Calculations on a Ga atom (bonded to 4 O; to 5 O without the defect; 2.31 Å from the defect) at an O vacancy holding one H (charge +1; as H on metal; the missing O was bonded to 4 Ga; nearest metals Ga at 1.8 Å, Ga at 2.1 Å, Ga at 2.2 Å, Ga at 2.3 Å and Ga at 3.4 Å) in Ga2O3 in the amorphous phase with r²SCAN (remark: not checked against measurements; a learned potential made the glass; without the cell's charged background, about 0.2 eV higher per unit of positive charge; with the core hole its sign may differ) yield an initial-state contribution to the Ga 1s binding energy shift from the average over Ga atoms in the defect-free film of 0.50 eV and an initial-state contribution to the Ga 1s binding energy shift, referenced to the same atom with no defect present of 0.42 eV.
Calculations on a Ga atom (bonded to 4 O; 3.23 Å from the defect) at interstitial H (charge -1; as H on metal; nearest metals Zn at 1.7 Å, Ga at 1.7 Å, Zn at 2.7 Å, Ga at 3.2 Å and Ga at 3.2 Å) in amorphous InGaZnO4 with r²SCAN (remark: not checked against measurements; a learned potential made the glass; usually not the lowest form at this charge; without the cell's charged background, about 0.2 eV higher per unit of positive charge; with the core hole its sign may differ) yield an initial-state contribution to the Ga 1s binding energy shift from the average over Ga atoms in the defect-free film of -0.20 eV and an initial-state contribution to the Ga 1s binding energy shift, referenced to the same atom with no defect present of -0.15 eV.